| crystal | symmetry | functional | remark | result |
|---|---|---|---|---|
| NbCu2 | I4/mmm | r2SCAN meta-GGA | - | computed band gap 0.00 eV |
| Cs2MoF5 | P4/mmm | DFT (PBEsol) | not the ground state | enthalpy of formation -2.55 eV/atom |